Computed values

With HSE, we obtain for Si3C (space group P-6m2, #187) (remark: doubtful) a N(E) within ~0.2 eV of EF of 0.086 states/eV per atom.

With GGA-PBEsol, we obtain for Mg4Au5Al (space group P4/mmm) a N(E) within ~0.2 eV of EF of 0.247 states/eV per atom.

With GGA-PBEsol, we obtain for a NdRh2B2C(100) slab (space group I4/mmm, #139) (5.7 Å thick) a N(E) within ~0.2 eV of EF of 1.169 states/eV per atom, a spin polarization around the Fermi energy of 70.37 % and a largest local spin magnetic moment μ_spin of 3.143 Bohr magnetons.

With r²SCAN, we obtain for an IrAlO4(100) slab (space group Cmmm, #65) (12.4 Å thick) a N(E) within ~0.2 eV of EF of 0.452 states/eV per atom.

Calculations on a (010) film of Cr2B (about 7 Å thick, with Mo for the outermost Cr) with LDA yield a N(E) within ~0.2 eV of EF of 1.052 states/eV per atom and a largest local spin magnetic moment μ_spin of 0.000 Bohr magnetons.

Calculations on the (010) surface of Sc3NiCu2 (space group Cmmm) (6.7 Å film) with LDA yield a N(E) within ~0.2 eV of EF of 0.904 states/eV per atom.

With GGA-PBEsol, we obtain for a WPt4Cu3(100) slab (space group I4/mmm, #139) (3.9 Å thick) a N(E) within ~0.2 eV of EF of 0.797 states/eV per atom.

Calculations on Ga4AlN2P3 (space group R3m, #160) with r²SCAN yield a N(E) within ~0.2 eV of EF of 0.040 states/eV per atom.